First-principles data

r2SCAN on HSE06 geometries predicts that the manganese-zinc pair (Mn_Ga–Zn_Ga) in wurtzite gallium mononitride (charge -1, spin 2, about Cs symmetry, nucleus: Ga with 4 N at 1.92 to 1.95 Å, 3.2 Å from the atom with the most spin, mean of 2 alike) has a nuclear quadrupole coupling constant (NQCC) of gallium-69 of -4.20 MHz and a site spin magnetisation (Voronoi-cell integration) of 0.013 electrons.